The (0 1 0) surface plane of monoclinic MgGeN<sub>2</sub> (magnesium germanium nitride) (P2<sub>1</sub>/c) (9.8 Å thick film) was studied in PET-OMat-S+D3(BJ) (machine-learned potential), where its surface energy per unit area equals 1.73 J m⁻².
orthorhombic HfZr<sub>4</sub>CN<sub>4</sub>(0 1 0) surface (Imm2) (9.1 Å thick film) was studied in optPBE-vdW (remark: doubtful: it includes the strain energy of another functional's geometry), where its surface energy per unit area equals 1.65 J m⁻².
Within r2SCAN, the (110) surface of Ta4MoCr (P4/mmm) (6.7 Å film) is found to have a surface energy per unit area of 2.83 J m⁻².
Within LDA, tetragonal V<sub>2</sub>Sn(1 0 0) surface (I4/mmm) (8.1 Å thick film) (remark: doubtful: it includes the strain energy of another functional's geometry) is found to have a surface energy per unit area of 2.24 J m⁻².
trigonal TaMoAs<sub>2</sub>(10-10) surface (P-3m1) (5.7 Å thick film) was studied in MS-PBEl (remark: doubtful: it includes the strain energy of another functional's geometry), where its surface energy per unit area equals 1.23 J m⁻².
tetragonal BaIr<sub>2</sub>GaSn(1 0 0) surface (P4/nmm) (6.6 Å thick film) was studied in r2SCAN, where its surface energy per unit area equals 1.01 J m⁻².
trigonal WMo<sub>2</sub>AlN<sub>4</sub>(11-20) surface (P3m1) (7.4 Å thick film) was studied in TM (remark: doubtful: it includes the strain energy of another functional's geometry), where its surface energy per unit area equals 1.62 J m⁻².
tetragonal Sn<sub>2</sub>Si<sub>3</sub>C<sub>2</sub>Ge<sub>3</sub>(1 0 0) surface (I-4m2) (5.6 Å thick film) was studied in HSE06 (remark: doubtful: it includes the strain energy of another functional's geometry), where its surface energy per unit area equals 1.18 J m⁻².
orthorhombic HfCoAs(0 1 0) surface (Pnma) (9.4 Å thick film) was studied in HSE06 (remark: doubtful: it includes the strain energy of another functional's geometry), where its surface energy per unit area equals 2.31 J m⁻².
tetragonal Cr<sub>5</sub>Al(1 0 1) surface (P4/mmm) (10.9 Å thick film) was studied in PET-OMat-S (machine-learned potential), where its surface energy per unit area equals 2.83 J m⁻².
Within HSE06, hexagonal Hf<sub>4</sub>AuGaN<sub>2</sub>(11-20) surface (P-6m2) (6.4 Å thick film) (remark: doubtful: it includes the strain energy of another functional's geometry) is found to have a surface energy per unit area of 1.99 J m⁻².
Within HSE06, the (010) surface of Ir3Zn7 (C2/m) (7.7 Å film) (remark: doubtful: it includes the strain energy of another functional's geometry) is found to have a surface energy per unit area of 1.56 J m⁻².
Within PET-MAD-S 1.6 (machine-learned potential), the (101) surface of BaIr2Sn2 (I4/mmm) (4.2 Å film) is found to have a surface energy per unit area of 0.96 J m⁻².
Within PBEsol, the (001) surface of TiCuSb (I4/mmm) (13.4 Å film) is found to have a surface energy per unit area of 0.93 J m⁻².
Within rev-vdW-DF2, orthorhombic Pd<sub>4</sub>BiAs<sub>3</sub>(0 1 0) surface (Imm2) (12.0 Å thick film) (remark: doubtful: it includes the strain energy of another functional's geometry) is found to have a surface energy per unit area of 1.25 J m⁻².
tetragonal Hg<sub>2</sub>ZnSTe<sub>2</sub>(1 0 0) surface (I-4m2) (4.3 Å thick film) was studied in HSE06 (remark: doubtful: it includes the strain energy of another functional's geometry), where its surface energy per unit area equals 0.13 J m⁻².
orthorhombic TaPt<sub>2</sub>(0 0 1) surface (Pnma) (8.5 Å thick film) was studied in r2SCAN, where its surface energy per unit area equals 2.19 J m⁻².
trigonal W<sub>2</sub>Al(11-20) surface (P-3m1) (11.1 Å thick film) was studied in PBEsol, where its surface energy per unit area equals 2.69 J m⁻².
Within PBEsol, the (10-10) surface of ZrAuIn (P-62m) (18.7 Å film) is found to have a surface energy per unit area of 1.61 J m⁻².
Within AM05, the (101) surface of Ti2TaSi2 (P4/mbm) (9.0 Å film) (remark: doubtful: it includes the strain energy of another functional's geometry) is found to have a surface energy per unit area of 2.88 J m⁻².
Within MACE-MPA-0 (machine-learned potential), rhombohedral BaSrZnAl(11-20) surface (R3m) (4.5 Å thick film) is found to have a surface energy per unit area of 0.47 J m⁻².
The (100) surface of ZrTaN3 (Pnma) (11.4 Å film) was studied in r2SCAN, where its surface energy per unit area equals 1.22 J m⁻².
The (001) surface of La3Ni2Si3 (Cmcm) (7.6 Å film) was studied in MACE-MPA-0 (machine-learned potential), where its surface energy per unit area equals 1.13 J m⁻².
monoclinic Pt<sub>2</sub>AuZn<sub>6</sub>(1 0 0) surface (C2/m) (8.1 Å thick film) was studied in r2SCAN, where its surface energy per unit area equals 1.44 J m⁻².